Simulation summary

Q: What does LDA give for PbSnSSe [Pmm2]?
A: The energy of formation is -0.5 eV per atom.

Q: What does r²SCAN give for ZrTi3NbN5 [I4mm] (remark: doubtful: it includes the strain energy of another functional's geometry)?
A: The energy of formation is -1.7 eV per atom.

Task: estimate the PBE+D3 result for Ag2IBr [P4/nmm].
Answer: energy of formation -0.5 eV per atom

Task: estimate the r²SCAN result for Ba2LaSbO6 [C2/m].
Answer: energy of formation -2.9 eV per atom